DFT results

With r2SCAN meta-GGA, we obtain for an O atom (bonded to 1 In, 1 Ga and 2 Zn; 2.87 Å from the defect) at an O vacancy (charge +2; the missing O was bonded to 1 In, 1 Ga and 2 Zn; nearest metals Zn at 2.2 Å, Zn at 2.4 Å, In at 2.4 Å, Ga at 3.0 Å and In at 3.6 Å) in am-InGaZnO4 (remark: not checked against measurements; a learned potential made the glass; includes a lasting rearrangement of the glass; without the cell's charged background, about 0.2 eV higher per unit of positive charge; with the core hole its sign may differ) an initial-state O 1s binding-energy shift (relative to its element's mean in the defect-free film) of 0.97 eV and an initial-state O 1s binding-energy shift (relative to the same atom without the defect) of 0.62 eV.

With r2SCAN+rVV10//rev-vdW-DF2, we obtain for the reaction Al(CH3)3F* + TiF3* → Al(CH3)2F* + Ti(CH3)F3* on Al-terminated γ-TiAl(110) (remark: the same calculation in rev-vdW-DF2 missed its lab check; the energy of spin polarization is rev-vdW-DF2's; a lower minimum lies just before the saddle; the slab's lower magnetic state isn't used) an activation barrier from the separately adsorbed reactants of 0.46 eV.